ZnSnP4O12 (space group C2/c, no. 15) was studied in r²SCAN, where its energy above the hull (EAH) equals 82 meV atom⁻¹, its atomization energy per atom equals 5.01 eV atom⁻¹, its theoretical density equals 3.38 g/cm³ and its formation enthalpy with spin-orbit coupling equals -2.094 eV atom⁻¹. Within r²SCAN, Sr2Zn2Sn (space group C2/m) (remark: metallic, and in good metals electrons carry most of the heat) is found to have a B/G of 1.46, a vl of 3.70 km s⁻¹, a transverse speed of sound of 2.21 km s⁻¹, a Debye-averaged speed of sound of 2.45 km s⁻¹, a characteristic Debye temperature Θ of 239 K and a minimal lattice thermal conductivity (k_min) of 0.49 W/(m K). Within r²SCAN, TlCoNbSe3 (space group P2_1/m, no. 11) is found to have a mean net atomic charge of Tl from Bader analysis of 0.59 e, a mean net atomic charge of Co from Bader analysis of 0.36 e, a mean net atomic charge of Nb from Bader analysis of 1.58 e and a mean net atomic charge of Se from Bader analysis of -0.85 e. Within r²SCAN, HfGe2O6 (space group C2/c, no. 15) is found to have an average electron effective mass of 0.56 m0. Within r²SCAN, Cr2FeRhN (space group Pmm2, no. 25) is found to have an average Bader volume of Cr of 10.0 Å^3, an average Bader volume of Fe of 10.4 Å^3, an average Bader volume of Rh of 19.6 Å^3 and an average Bader volume of N of 8.9 Å^3. Within r²SCAN, NaAg3O2 (space group Ibam, no. 72) is found to have a hole effective mass along the c axis of 0.75 m0, a m*h,a of 0.84 m0 and a hole mass along the b-axis of 5.1 m0. Within r²SCAN, SrBi2PtO6 (space group R3) is found to have an energy separation between the two highest valence bands of 0.42 eV. Ag8InSn2 (space group C2/m, no. 12) was studied in r²SCAN, where its energy width ΔE of the hyperbolic window equals 0.00 eV and its average interband dielectric loss factor ε″ over the 800–2500 nm band equals 50. InTa4Te6Se2 (space group Imm2, no. 44) was studied in r2SCAN+rVV10, where its effective density of states at the valence band edge at 300 K equals 2.4e+20 cm^-3, its ΔE to next VB (same spin) equals 0.31 eV and its energy separation between the spin-up and spin-down valence-band maxima equals 0.26 eV. Ti3O (space group P312, no. 149) was studied in r²SCAN, where its ħω_p equals 1.50 eV, its Fermi velocity vF (rms) equals 1.44 ×10⁵ m/s, its ρ0λ product equals 36.3 ×10⁻¹⁶ Ω m², its ωp,min equals 1.23 eV, its maximum plasma frequency equals 1.94 eV and its electrical resistivity times electron mean free path (ρ·λ) for transport along the best axis equals 26.2 ×10⁻¹⁶ Ω m². Within r2SCAN+rVV10, Ba3Sr3Sb2As4 (space group P-62m, no. 189) is found to have a conduction-band effective mass parallel to the ab plane of 1.1 m0 and a me*[001] of 0.13 m0. Within r2SCAN+rVV10, CsLuHgTe3 (space group Cmcm, no. 63) is found to have an unsigned quadrupole coupling constant (QCC) of Lu of 875 MHz and a highest-frequency Lu NQR line of 186 MHz.